crystal  symmetry  method  result
AcUHfS6  P-31c  r2SCAN+rVV10  magnitude of ms(U) with SOC 1.08 μB
Ni2PdGa3  P4/mmm  r2SCAN  bulk modulus K 172 GPa